* ReZnBiO6 (#18): r2SCAN density 7.42 g/cm³, decomposition energy (negative if stable) 76 meV per atom, atomisation energy per atom 4.71 eV per atom
* PbLi2O3 (#15): r2SCAN density 6.97 g/cm³, decomposition energy (negative if stable) -36 meV per atom, atomisation energy per atom 4.00 eV per atom
* Pt4VNb (#47): r2SCAN+rVV10 density 16.97 g/cm³, decomposition energy (negative if stable) 28 meV per atom, atomisation energy per atom 6.71 eV per atom, density of states at the Fermi level 0.49 per eV per atom
* Cu4NiSr3Ba2 (#63): r2SCAN density 4.81 g/cm³, decomposition energy (negative if stable) 69 meV per atom, atomisation energy per atom 2.96 eV per atom, density of states at the Fermi level 0.63 per eV per atom
* CoSi4 (#123): r2SCAN density 4.07 g/cm³, decomposition energy (negative if stable) 155 meV per atom, atomisation energy per atom 4.77 eV per atom, density of states at the Fermi level 0.20 per eV per atom
* GaZrGe2 (#63): r2SCAN density 6.96 g/cm³, atomisation energy per atom 4.52 eV per atom, density of states at the Fermi level 0.316 per eV per atom
* Mn5O8 (C2/m): r2SCAN density 5.00 g/cm³, decomposition energy (negative if stable) -9 meV per atom, atomisation energy per atom 5.06 eV per atom; vs experiment: density = 4.85 g/cm³ (monoclinic, 293 K)
* Ru2MnIn (I4/mmm): r2SCAN density 9.74 g/cm³, atomisation energy per atom 4.57 eV per atom, density of states at the Fermi level 0.497 per eV per atom
* Si4O11B2 (#1): r2SCAN+rVV10 density 2.37 g/cm³, decomposition energy (negative if stable) 49 meV per atom, atomisation energy per atom 6.58 eV per atom
* TiLiCsAs2 (#119): r2SCAN+rVV10 density 4.21 g/cm³, decomposition energy (negative if stable) 12 meV per atom, atomisation energy per atom 3.54 eV per atom
* MgBa2H6 (#166): r2SCAN+rVV10 density 3.99 g/cm³, decomposition energy (negative if stable) 10 meV per atom, atomisation energy per atom 2.84 eV per atom
* KAs (#19): r2SCAN density 3.02 g/cm³, decomposition energy (negative if stable) -24 meV per atom, atomisation energy per atom 2.45 eV per atom
* Ni5Ta3Sb5 (#5): r2SCAN density 9.46 g/cm³, decomposition energy (negative if stable) -60 meV per atom, atomisation energy per atom 4.92 eV per atom
* Ag2CuNa2CsSb2 (#12): r2SCAN+rVV10 density 5.09 g/cm³, decomposition energy (negative if stable) 40 meV per atom, atomisation energy per atom 2.71 eV per atom
* Al2NiTi (#123): r2SCAN+rVV10 density 4.85 g/cm³, decomposition energy (negative if stable) 15 meV per atom, atomisation energy per atom 4.90 eV per atom, density of states at the Fermi level 0.44 per eV per atom
* Mo9Be4Li6NaSi14N36 (#38): r2SCAN+rVV10 density 4.57 g/cm³, decomposition energy (negative if stable) -7 meV per atom, atomisation energy per atom 5.76 eV per atom, density of states at the Fermi level 0.05 per eV per atom
* ThBe4N4 (#131): r2SCAN density 6.22 g/cm³, decomposition energy (negative if stable) 50 meV per atom, atomisation energy per atom 5.79 eV per atom
* AlMgSiN3 (#9): r2SCAN density 3.19 g/cm³, decomposition energy (negative if stable) 1 meV per atom, atomisation energy per atom 5.51 eV per atom
* Ta8C7 (#164): r2SCAN density 14.54 g/cm³, decomposition energy (negative if stable) 12 meV per atom, atomisation energy per atom 8.49 eV per atom, density of states at the Fermi level 0.27 per eV per atom
* Hg2Pd2Ba (#139): r2SCAN density 10.13 g/cm³, decomposition energy (negative if stable) 66 meV per atom, atomisation energy per atom 2.72 eV per atom, density of states at the Fermi level 0.32 per eV per atom
* In2Mo2TiC2 (#194): r2SCAN density 8.10 g/cm³, decomposition energy (negative if stable) 26 meV per atom, atomisation energy per atom 5.50 eV per atom, density of states at the Fermi level 0.45 per eV per atom
* HgCu12Sr5Si6Se24 (#5): r2SCAN density 5.03 g/cm³, decomposition energy (negative if stable) 49 meV per atom, atomisation energy per atom 3.77 eV per atom, density of states at the Fermi level 0.19 per eV per atom
* Ir2NiCo3 (#12): r2SCAN density 14.11 g/cm³, decomposition energy (negative if stable) 33 meV per atom, atomisation energy per atom 5.51 eV per atom, density of states at the Fermi level 0.85 per eV per atom
* Hf2PbBaO6 (#225): r2SCAN density 9.24 g/cm³, atomisation energy per atom 6.67 eV per atom